Calculated properties

formula	space group	functional	result
tetragonal AsGa2Sb	I-42d	r²SCAN+rVV10	formation enthalpy -0.31 eV atom⁻¹
cubic Co15Hf8Sc9	Fm-3m	r2SCAN	maximum local magnetic moment 1.29 μB; Js 0.21 T; absolute DOS spin polarization at EF 69 %; min(E_non-FM) − EFM 48 meV per magnetic atom
rhombohedral Cl2H6Li3O6Sb	R-3m	r2SCAN	formation enthalpy -1.49 eV atom⁻¹
monoclinic Cs2Mg2S3	C2/m	HSE06	computed band-gap energy 3.87 eV
Zn2V3O8	R-3m	r²SCAN+U	magnetic moment per atom 0.00 μ_B/atom
triclinic BCa8O48Ru8Sr8Y7	P1	r2SCAN	mass density 5.10 g/cm^3; energy above the convex hull of competing phases 37 meV atom⁻¹; energy of cohesion 5.83 eV atom⁻¹
orthorhombic BCHfTa	Cmcm	r2SCAN	mass density 13.25 g/cm^3; energy above the convex hull of competing phases 68 meV atom⁻¹; energy of cohesion 7.95 eV atom⁻¹; density of states at the Fermi energy 0.18 per eV per atom
InGaSb2	Pna21	r²SCAN+rVV10	K0 50 GPa
hexagonal BNi9Y2	P6/mmm	r2SCAN	K0 168 GPa
triclinic GaNdO12Pb2SrTi3	P1	r2SCAN	mass density 7.27 g/cm^3
tetragonal OsRe8W6	P42/mnm	r2SCAN	formation enthalpy 0.03 eV atom⁻¹
rhombohedral PbSiF6 (lead fluorosilicate)	R-3m	r²SCAN+rVV10	mass density 6.13 g/cm^3; energy above the convex hull of competing phases -75 meV atom⁻¹; energy of cohesion 4.86 eV atom⁻¹